Simulation summary

K₂Sc₉Te₁₀ (P3̄m1) by r2SCAN+rVV10 → E_f -1.29 eV per atom
Ta2AlC (P-3m1) by DFT-r2SCAN → E_f -0.48 eV per atom
LaNi₅ (P6/mmm) by DFT (LDA) → E_f -0.27 eV per atom [experiment: formation enthalpy -157.8 kJ/mol (298 K, direct reaction calorimetry)]
CeSi (I4₁/amd) by DFT-r2SCAN → E_f -0.73 eV per atom
Rb₈Sr₈BiV₇O₃₂ (P1) by DFT-r2SCAN → E_f -2.71 eV per atom
Co₆OsAl (P6̄m2) by DFT-r2SCAN → E_f 0.06 eV per atom
Y₈Ta₈N₁₆H (P6̄m2), non-spin-polarized by DFT-r2SCAN → E_f -1.55 eV per atom
BaLaZr3Os2SnS (P4/nmm) by DFT-r2SCAN → E_f -1.03 eV per atom
GdAg₂₄InAl₆F₄₈ (P1̄) by r2SCANh → E_f -2.27 eV per atom
CsSb2O4(PO4) (C2/m) by DFT-r2SCAN → E_f -1.93 eV per atom
LiAg3O4 (P2/m) by DFT-r2SCAN → E_f -0.51 eV per atom
BeB₂C₂ (Pmmn) by DFT-r2SCAN → E_f -0.15 eV per atom